Calculated properties

| Formula | Case | Functional | Remark | Result |
|---|---|---|---|---|
| α-cristobalite SiO2(101) pre-covered with 4.9 F/nm² and then loaded with 4.9 HF/nm² | recoil ejection of H from the surface, kick along the outward normal to the H atom and not to its ligands, which has 1 H-F bond to the surface or its ligands and lies 1.16 Å below the highest atom, 1.63 nm² cell at 0 K | r²SCAN molecular dynamics | not checked against measurements; may be off, as the trajectory didn't conserve energy well | threshold recoil energy 7.25 eV; ratio of the threshold recoil energy to the frozen-atom removal energy 1.13 |
| hydroxyl-terminated α-Al2O3(0001) at a bridging OH coverage of 15.3 nm⁻² | C atom (bonded to O and 2 C; one of 6 alike) of intact adsorbed In(acac)3, adsorption density 0.73 nm⁻² | r²SCAN+rVV10 | - | bond length C-O 1.27 Å; shortest bond length C-C 1.41 Å; longest bond length C-C 1.50 Å; height above the adsorbate-free surface's top heavy atom 3.0 Å |
| (-111) facet of monoclinic HfO2, bare before replacement of O by 2 Cl at 3.1 nm⁻² | recoil ejection of HfCl from the surface, outward-normal kick to the whole HfCl group incl. shared ligands, 4 Hf-O, 1 Hf-Cl and 1 Cl-Hf bonds to the surface, Hf 2.33 Å below the highest atom, 1.31 nm² cell, 0 K, one trajectory, 25.31 eV recoil, departing fragment = kicked atoms plus ligands that stayed on them, minus any that broke away | r²SCAN molecular dynamics | - | rise of the departing fragment (at 338.8 fs) 6.52 Å |
| perovskite-type PbTiO3 in which zirconium replaces 1 of the titanium atoms in 8 formula units | fully relaxed, space group P4mm, pseudocubic a ≤ b ≤ c, single-domain response at constant strain, 0 K | DFT-LDA | the same calculation in r2SCAN+rVV10 missed its lab check; functionals give different forms of the perovskite cell; the cell is polar, so this may be a frozen ferroelectric's response | permittivity between fields of ±1 MV/cm (along b) 183; polarization induced by 1 MV/cm (along b) 16.13 μC/cm²; energy density stored at 1 MV/cm (along b) 7.78 J/cm³ |
| shorted capacitor of polar (Pca21) Hf0.5Zr0.5O2 (001) on Ti-ended TiN(111) and under Ta-ended TaN(111) | 8 cation planes thick, ordered alloy, rock-salt TiN and rock-salt TaN strained to fit the film, abrupt single-domain model, polarization counted from cubic fluorite, polarized toward the top interface, planes counted from the interface that the polarization points away from | r²SCAN+rVV10 | not checked against measurements | out-of-plane polar cation-anion offset in cation plane 2 0.31 Å; out-of-plane polar cation-anion offset in cation plane 3 0.32 Å; out-of-plane polar cation-anion offset in cation plane 4 0.32 Å; out-of-plane polar cation-anion offset in cation plane 5 0.32 Å; out-of-plane polar cation-anion offset in cation plane 6 0.33 Å; out-of-plane polar cation-anion offset in cation plane 7 0.32 Å |
| Ge(100)-(2×1), with one SH and one H on each dimer, and every SH on the same side of the row | etch step (*Ge)2(*GeH)Ge(SH) + HF(g) → (*Ge)(*GeH)GeF(SH) + *GeH (HF breaking the Ge-Ge back bond), at a site where one Ge atom starts bonded to S at 2.26, Ge at 2.45, Ge at 2.46, Ge at 2.50 Å, 1.28 nm² cell | transition-state theory on HSE06-D3(BJ)//r²SCAN+rVV10 | r2SCAN+rVV10 missed its lab check on barriers; a lower path may exist | log10 of the rate of crossing the barrier in s⁻¹ (from the gas at 1 Torr, per free site, 25 °C) -24.3; log10 of the rate of crossing the barrier in s⁻¹ (from the gas at 1 Torr, per free site, 250 °C) -12.7; log10 of the rate of crossing the barrier in s⁻¹ (from the gas at 1 Torr, per free site, 600 °C) -6.4; log10 of the rate constant of crossing the barrier in s⁻¹ (from the adsorbed state, 25 °C) -21.3; log10 of the rate constant of crossing the barrier in s⁻¹ (from the adsorbed state, 250 °C) -6.8; log10 of the rate constant of crossing the barrier in s⁻¹ (from the adsorbed state, 600 °C) 0.9 |
| β-Si3N4(10-10) with 4.5 NH2 and 4.5 NH per nm² | etch step (*N)SiF3 + HF(g) + NH3(g) → *NH + NH3(g) + SiF4(g) (HF breaking the last Si-N back bond, with NH3 as the proton's relay; once the site has reacted with 2 HF; the site also has a dative bond to *NH2), 1.32 nm² cell | transition-state theory on RPBE//r²SCAN+rVV10 | r2SCAN+rVV10 missed its lab check on barriers | log10 of the rate constant of crossing the barrier in s⁻¹ (from the adsorbed state, 25 °C) -5.0; log10 of the rate constant of crossing the barrier in s⁻¹ (from the adsorbed state, 250 °C) 2.2; log10 of the rate constant of crossing the barrier in s⁻¹ (from the adsorbed state, 600 °C) 6.1 |
| gallium monoarsenide | Mn_i defect, q = +2, spin state 2S = 5 | HSE06 (partly with r²SCAN force constants) + T-matrix | not checked against measurements; the defect's scattering is probably a little low; a charged defect's resonance can depend on the cell's size; leaves out scattering by the defect's spin or reorientation | lowest resonant phonon-scattering frequency (sharp or broad, from the scattering phase shifts) 3.6 THz |